## AlB2-type HfB2 (space group P6/mmm)
rev-vdW-DF2 results
maximum phonon frequency without LO-TO splitting: 816 cm⁻¹
zero-point energy: 0.088 eV per atom
phonon entropy at 298 K per mole of formula units: 42.8 J/(mol K)